{"compound": "bare CoSi2(111), ending in a Si-Co-Si trilayer", "system": "surface Si atom (bonded to 4 Co, and to Hf of the adsorbate; 1.5 Å below the adsorbate-free surface's top heavy atom) beside intact adsorbed HfCp(NMe2)3, coverage 0.91 per nm²", "method": "r2SCAN on r2SCAN+rVV10 geometries", "remark": "partly dissociated, with a bond stretched by over 18%", "ground-state q_Bader(Si) [e]": 0.76, "Bader charge of Si with the core hole (hole charge included) [e]": -0.33}